Relaxed structures from a DFT study of an adlayer of C6H6 on Si-terminated C54-TiSi2(111)

They can include metastable forms and reference structures, such as a clean host or a free molecule. Learned potentials proposed many of the starting structures, and made any amorphous part.

A slab (64 Si and 32 Ti atoms), relaxed in rev-vdW-DF2 with the first 40 atoms held:
96
Lattice="13.9682 0 0 -5.9337 13.0041 0 0 0 25" pbc="T T F"
Si 10.981 0.555 6
Si 1.509 2.181 6
Si 6.006 3.806 6
Si 10.502 5.432 6
Si 1.03 7.057 6
Si 5.526 8.683 6
Si -3.946 10.308 6
Si 0.551 11.934 6
Si 8.08 1.548 6.934
Si -1.392 3.174 6.934
Si 3.104 4.799 6.934
Si 7.601 6.425 6.934
Si -1.871 8.05 6.934
Si 2.625 9.676 6.934
Si 7.122 11.301 6.934
Si -2.35 12.927 6.934
Ti 13.449 0.798 7.256
Ti 3.977 2.423 7.256
Ti 8.473 4.049 7.256
Ti -0.999 5.674 7.256
Ti 3.498 7.3 7.256
Ti 7.994 8.925 7.256
Ti -1.478 10.551 7.256
Ti 3.019 12.176 7.256
Ti 6.051 0.165 8.19
Ti 10.548 1.791 8.19
Ti 1.076 3.416 8.19
Ti 5.572 5.042 8.19
Ti 10.068 6.667 8.19
Ti 0.597 8.293 8.19
Ti 5.093 9.918 8.19
Ti -4.379 11.544 8.19
Si 1.948 1.04 8.512
Si 6.445 2.666 8.512
Si 10.941 4.291 8.512
Si 1.469 5.917 8.512
Si 5.965 7.542 8.512
Si -3.506 9.168 8.512
Si 0.99 10.793 8.512
Si 5.486 12.419 8.512
Si 8.508 0.453 9.456
Si 13.003 2.079 9.455
Si 3.531 3.705 9.456
Si 8.028 5.331 9.456
Si -1.444 6.956 9.456
Si 3.053 8.582 9.456
Si 7.549 10.207 9.456
Si -1.924 11.833 9.455
Si 4.336 1.295 9.736
Si 8.832 2.92 9.735
Si -0.64 4.545 9.736
Si 3.856 6.171 9.736
Si 8.353 7.797 9.736
Si -1.119 9.422 9.735
Si 3.378 11.047 9.735
Si 7.873 12.673 9.735
Si 10.913 0.666 10.542
Si 1.444 2.292 10.542
Si 5.94 3.917 10.542
Si 10.436 5.543 10.542
Si 0.964 7.168 10.542
Si 5.461 8.792 10.542
Si -4.011 10.419 10.542
Si 0.484 12.044 10.541
Ti 6.818 1.527 11.133
Ti 11.313 3.153 11.133
Ti 1.842 4.779 11.134
Ti 6.339 6.404 11.134
Ti -3.134 8.03 11.134
Ti 1.362 9.656 11.133
Ti 5.858 11.281 11.133
Ti -3.613 12.907 11.134
Ti 13.364 0.935 11.899
Ti 3.892 2.561 11.9
Ti 8.389 4.186 11.9
Ti -1.083 5.812 11.9
Ti 3.413 7.438 11.9
Ti 7.909 9.063 11.9
Ti -1.562 10.689 11.9
Ti 2.934 12.313 11.899
Si 4.695 0.222 12.263
Si 9.194 1.846 12.264
Si -0.281 3.471 12.263
Si 4.218 5.098 12.263
Si 8.713 6.723 12.264
Si -0.758 8.348 12.263
Si 3.735 9.974 12.264
Si 8.235 11.6 12.263
Si 11.069 0.447 12.902
Si 1.597 2.079 12.902
Si 6.094 3.703 12.902
Si 10.589 5.33 12.902
Si 1.118 6.953 12.902
Si 5.612 8.588 12.902
Si -3.857 10.206 12.902
Si 0.639 11.834 12.901
